With vdW-DF-cx, we obtain for trigonal Tl2BeF4 (P3) a magnetic moment of 0.00 μ_B/atom.
Calculations on orthorhombic Ba2PtCuP2 (Pmm2) with DFT-PBEsol yield a magnetic moment of 0.00 μ_B/atom.
With r2SCAN+D4, we obtain for hexagonal WSe2 (P-6m2) a magnetic moment of 0.00 μ_B/atom.
Calculations on Re3SnAs6 (I4/mmm) with r2SCAN+rVV10 yield a magnetic moment of 0.00 μ_B/atom.
With DFT-r2SCAN, we obtain for monoclinic Y2ReOs2Al (C2/m) (remark: the magnetic order is undecided) a magnetic moment of 0.09 μ_B/atom.
Calculations on orthorhombic In2PO2N (Cmc2_1) with DFT-r2SCAN yield a magnetic moment of 0.00 μ_B/atom.
Calculations on tetragonal ThRu2Si2 (I4/mmm) with DFT-PBEsol yield a magnetic moment of 0.00 μ_B/atom.
With DFT-r2SCAN, we obtain for hexagonal BaGa12O19 (P6_3mc) a magnetic moment of 0.00 μ_B/atom.